Simulation summary

r²SCAN+rVV10 gives Mg4 Se6 Sn1 (Cc) a first-neighbor distance r(Sn–Se) of 2.46 Å and a first-neighbor distance r(Mg–Se) of 2.58 Å. r²SCAN gives Ca1 Ge1 Hf1 O5 (C2/c) a first-neighbor distance r(Ge–O) of 1.75 Å, a first-neighbor distance r(Hf–O) of 2.01 Å and a first-neighbor distance r(Ca–O) of 2.24 Å. r²SCAN predicts that Ca1 Ge3 Rh6 Sb1 (P6̄m2) has a first-neighbor distance r(Rh–Ge) of 2.47 Å, a first-neighbor distance r(Rh–Sb) of 2.59 Å and a first-neighbor distance r(Ca–Rh) of 3.10 Å. r²SCAN+rVV10 gives CrSeS (P-6m2) a first-neighbor distance r(Cr–S) of 2.34 Å and a first-neighbor distance r(Cr–Se) of 2.44 Å. r²SCAN gives La5AgAu4 (P4/mmm) a first-neighbor distance r(La–Au) of 3.23 Å and a first-neighbor distance r(La–Ag) of 3.32 Å. r²SCAN predicts that Ga1 Pd9 Zr2 (P4/mmm) has a first-neighbor distance r(Pd–Ga) of 2.76 Å, a NN Pd–Pd separation of 2.76 Å and a first-neighbor distance r(Zr–Pd) of 2.78 Å. r²SCAN gives Al1 Ga2 Pd4 Sr1 (R3̄m) a first-neighbor distance r(Pd–Al) of 2.42 Å, a first-neighbor distance r(Pd–Ga) of 2.53 Å and a first-neighbor distance r(Sr–Pd) of 3.24 Å. r²SCAN gives Au3 Ca2 Zn1 (Pmm2) a first-neighbor distance r(Au–Zn) of 2.54 Å, a NN Au–Au separation of 2.75 Å and a first-neighbor distance r(Ca–Au) of 3.11 Å. r²SCAN+U gives Cu4 Na1 O12 Te2 Tl3 (C2/m) a first-neighbor distance r(Te–O) of 1.88 Å, a first-neighbor distance r(Cu–O) of 1.96 Å, a first-neighbor distance r(Na–O) of 2.38 Å and a first-neighbor distance r(Tl–O) of 2.60 Å. r²SCAN gives La3O2N (Fddd) a first-neighbor distance r(La–N) of 2.57 Å and a first-neighbor distance r(La–O) of 2.57 Å. r²SCAN predicts that Au1 H4 Li1 Rb2 (Fddd) has a first-neighbor distance r(Au–H) of 1.78 Å, a first-neighbor distance r(Li–H) of 1.92 Å and a first-neighbor distance r(Rb–H) of 3.14 Å. r²SCAN predicts that Al1 Gd1 Ni1 (P6̄2m) has a first-neighbor distance r(Ni–Al) of 2.56 Å and a first-neighbor distance r(Gd–Ni) of 2.88 Å. r²SCAN gives Mg3 Pd4 Zr1 (P4/mmm) a first-neighbor distance r(Mg–Pd) of 2.73 Å and a first-neighbor distance r(Zr–Pd) of 2.89 Å. r²SCAN+rVV10 gives Li1 Rb1 Sb2 Sn1 (I4̄m2) a first-neighbor distance r(Li–Sb) of 2.88 Å, a first-neighbor distance r(Sn–Sb) of 2.88 Å and a first-neighbor distance r(Rb–Sb) of 3.80 Å. r²SCAN predicts that Ir2 O7 Sc2 (Fd3̄m) has a first-neighbor distance r(Ir–O) of 1.98 Å and a first-neighbor distance r(Sc–O) of 2.13 Å. r²SCAN predicts that BaIr2Zn5 (Immm) has a first-neighbor distance r(Ir–Zn) of 2.42 Å and a first-neighbor distance r(Ba–Ir) of 3.50 Å. r²SCAN+rVV10 predicts that RbCaPu2Cl8 (P2/m) has a first-neighbor distance r(Ca–Cl) of 2.70 Å, a first-neighbor distance r(Pu–Cl) of 2.76 Å and a first-neighbor distance r(Rb–Cl) of 3.13 Å. r²SCAN+rVV10 predicts that KAmGeS4 (P21) has a first-neighbor distance r(Ge–S) of 2.18 Å, a first-neighbor distance r(Am–S) of 2.83 Å and a first-neighbor distance r(K–S) of 3.19 Å. r²SCAN predicts that Sr2Bi3V3O14 (P-1) has a first-neighbor distance r(V–O) of 1.66 Å, a first-neighbor distance r(Bi–O) of 2.13 Å and a first-neighbor distance r(Sr–O) of 2.50 Å. r²SCAN gives Ag1 Cl4 Cu2 Li1 (I4̄2m) a first-neighbor distance r(Cu–Cl) of 2.33 Å, a first-neighbor distance r(Li–Cl) of 2.36 Å and a first-neighbor distance r(Ag–Cl) of 2.58 Å. r²SCAN predicts that Ca3Pd2Ga2 (Pbcm) has a first-neighbor distance r(Pd–Ga) of 2.57 Å, a first-neighbor distance r(Ca–Pd) of 3.01 Å and a first-neighbor distance r(Ca–Ga) of 3.03 Å. r²SCAN gives Ga1 Ge1 La1 Zn2 (Imm2) a first-neighbor distance r(Zn–Ge) of 2.45 Å, a first-neighbor distance r(Zn–Ga) of 2.50 Å, a NN Zn–Zn separation of 2.51 Å and a first-neighbor distance r(La–Ge) of 3.25 Å. r²SCAN gives Am2 B1 I1 N2 (P2₁/m) a first-neighbor distance r(B–N) of 1.34 Å, a first-neighbor distance r(Am–N) of 2.42 Å and a first-neighbor distance r(Am–I) of 3.39 Å. r²SCAN predicts that Bi3 O7 Ta1 (C222₁) has a first-neighbor distance r(Ta–O) of 1.92 Å and a first-neighbor distance r(Bi–O) of 2.22 Å.